Computed values

| formula | symmetry | functional | result |
|---|---|---|---|
| CaVSi4O11 | Pna21 | r2SCAN+U | E$_{f}$ -3.03 eV/atom |
| cubic nickel gallium germanide NiGaGe | F$\bar{4}$3m, cubic | r²SCAN | volume 14.8 A^3/atom |